Simulation summary

Sc-Pt-In compound Sc3Pt4In4 (space group Immm)
functional: r2SCAN
DOS at the Fermi level (SOC included): 0.32 per eV per atom

Na2IrTeO6 (space group R3)
functional: r2SCAN
volume per atom: 12.7 Å^3/atom